compound, case, functional, remark, thermodynamic threshold energy at 0 K [eV]
dissociative ionization of gaseous S₂F₂ into SSF + F⁺ + 2 e⁻ by electron impact, parent molecule: disulfur difluoride, CCSD(T)//ωB97X-D3(BJ), not checked against measurements, 20.43
gas-phase dissociative ionization e⁻ + CuCp(PF3) → CuCp⁺ + PF3 + 2 e⁻, -, B2GP-PLYP-D3(BJ)//ωB97X-D3(BJ), not checked against measurements, 9.69
the gas-phase dissociative electron attachment e⁻ + MoCl2Br2 → MoClBr2 + Cl⁻, -, CCSD(T)//ωB97X-D3(BJ), not checked against measurements; some of this molecule's thresholds have a large triples correction, -0.14
gas-phase dissociative ionization e⁻ + MnMe(CO) → MnMe + CO⁺ + 2 e⁻, -, PBE0-D3(BJ)//ωB97X-D3(BJ), not checked against measurements; a structure keeps a stray imaginary mode; a ground state's spin is unsure, 14.90
dissociative ionization of gaseous C₂F₃ into CF₂C + F⁺ + 2 e⁻ by electron impact, parent molecule: trifluorovinyl radical, PBE0-D3(BJ)//ωB97X-D3(BJ), not checked against measurements, 22.21
gas-phase ion-pair formation e⁻ + Ge(CH2SiMe3)Cl3 → Ge(CH2SiMe3)Cl2⁺ + Cl⁻ + e⁻, -, ωB97M-V//ωB97X-D3(BJ), not checked against measurements, 7.55
the gas-phase dissociative ionization e⁻ + HfMeCl2 → HfCl2⁺ + CH3 + 2 e⁻, -, r2SCAN-D4//ωB97X-D3(BJ), not checked against measurements, 10.53
the gas-phase dissociative electron attachment e⁻ + IrFCl3 → IrCl3 + F⁻, -, B2GP-PLYP-D3(BJ)//ωB97X-D3(BJ), not checked against measurements, -0.24
"electron-induced cleavage of a free NbO(OH)₃ molecule into neutral NbO(OH)₂, the OH⁺ fragment ion and 2 outgoing electrons", -, ωB97M-V//ωB97X-D3(BJ), not checked against measurements, 18.04
"electron-induced cleavage of a free SnF₄(CO) molecule into neutral SnF₄, the CO⁺ fragment ion and 2 outgoing electrons", -, ωB97M-V//ωB97X-D3(BJ), not checked against measurements, 14.46
gas-phase electron-impact dissociative ionization e + Si₂Cl₆ → SiCl₃⁺ + SiCl₃ + 2e, -, PBE0-D3(BJ)//ωB97X-D3(BJ), not checked against measurements, 11.13
gas-phase dissociative electron attachment e⁻ + CrMe → Cr⁻ + CH3, -, PBE0-D3(BJ)//ωB97X-D3(BJ), not checked against measurements, 1.55